Simulation summary

Formula; Space group; Case; Functional; Remark; Electron effective mass [m_0]; measured
C8H7BrO2; P-1; +2% biaxial strain in the (001) plane; HSE06+D3(BJ); -; 6.45; -
monoclinic aluminum niobate; #12; +1.5% strain along the [010] axis, no transverse cell relaxation; HSE06; doubtful; 1.29; -
NaTaO₃ (sodium tantalate); #62; under an applied pressure of 3 GPa; r2SCAN; -; 1.44; -
C₂₆H₁₈N₄Ni; #36; -; HSE06; -; 1.68; -
C14H12N2S4; P-1; at 2 GPa; LDA; doubtful; 2.05; -
Li₂BaSiO₄ (lithium barium orthosilicate); #121; (100) plane strained biaxially by +2%, remaining dimensions unchanged; PBEsol; -; 0.49; -
C7H3F2As; P21/m; at 2 GPa; vdW-DF2; -; 2.38; -
Ba₂AlNbO₆ (barium aluminum niobate); #225; (111) plane strained biaxially by +1%; PBEsol; doubtful: the result may have an error that comes from the set-up or the analysis; 1.00; -
SrCa2Te3; C2/m; C2/m order; PBEsol; doubtful; 0.34; -
HfO₆SrTe; #149; -; r2SCAN; -; 0.54; -
Cd₆MgS₈Zn; #111; -; GLLB-SC; -; 0.20; -
NaLaHf2O6; R3; -; optB88-vdW; -; 0.95; -
As₂GeO₈Pb; #12; -; AM05; -; 0.49; -
Ag₃CuHg₂S₈Si₂; #1; -; AM05; -; 0.18; -
IrLiNbTl; #216; -; r2SCAN; -; 0.38; -
N-Nb2O5; C2/m; -1.2% biaxial strain in the (001) plane; PBEsol; -; 0.66; unstrained Nb2O5 (phase not stated): electron mass 3 m_e (density-of-states)
chalcopyrite magnesium silicon phosphide; #122; uniaxial [110] strain of -4.5%; r2SCAN; -; 0.34; -
fcc Ar; Fm-3m; -; rVV10; -; 0.54; electron mass 0.5 m_e (solid, from Wannier series of Xe impurity, impurity exciton spectra)
MgNa₂Se₄Sn; #82; -; HSE06; -; 0.29; -
C₇H₃F₂N; #11; under an applied pressure of 1 GPa; r²SCAN+D3(BJ); -; 2.21; -
PbS; P63mc; +1% biaxial strain in the (0001) plane; r²SCAN+rVV10; -; 0.21; PbS (Fm-3m): electron mass 0.16 m_e (300 K, n-type, 1-17e17 cm-3, apparent Faraday mass assuming spherical energy surfaces, Faraday rotation)
Ge₆Se₈Sn; #148; -; r²SCAN+rVV10; doubtful: two programs disagree under rev-vdW-DF2; 0.68; -
Cu6NbVTe8; P-4m2; -; AK13; doubtful; 1.57; -
Cd₂HgS₄Zn; #6; -; PBEsol; -; 0.09; -